## AgCu8 (space group I4/mmm)
r2SCAN meta-GGA results
volume: 12 Å³ per atom